DFT results

Crystal, Method, Last level's depth under the conduction edge [eV], Log10 of the dark current [A/cm²]
"Si layer (15 µm, 1×10^14 cm^-3 doping) with S–In defect pairs", "VASP (PBE, full mesh)", 0.367, -17.7